{"compound": "CoNiSi4(101) slab", "space_group": "P4/mmm", "system": "6.2 Å film", "method": "GGA-PBE", "mean distance to the nearest neighbour [Å]": 2.295, "distance between the film's outermost nuclei [Å]": 4.489, "shortest distance between two atoms [Å]": 2.272}
{"compound": "ordered Hf0.5Ti0.5O2(001) slab", "space_group": "P21/c", "system": "5.2 Å film", "method": "GGA-PBE", "mean distance to the nearest neighbour [Å]": 1.866, "distance between the film's outermost nuclei [Å]": 4.108, "shortest distance between two atoms [Å]": 1.800}
{"compound": "FeNiB2", "space_group": "Amm2", "system": "(010) surface, 5.7 Å film", "method": "GGA-PBEsol", "mean distance to the nearest neighbour [Å]": 1.906, "distance between the film's outermost nuclei [Å]": 4.170, "shortest distance between two atoms [Å]": 1.752}
{"compound": "ordered TaGa0.5Al0.5(110) slab", "space_group": "Pmmm", "system": "4.6 Å film", "method": "GGA-PBEsol", "mean distance to the nearest neighbour [Å]": 2.795, "distance between the film's outermost nuclei [Å]": 3.056, "shortest distance between two atoms [Å]": 2.784}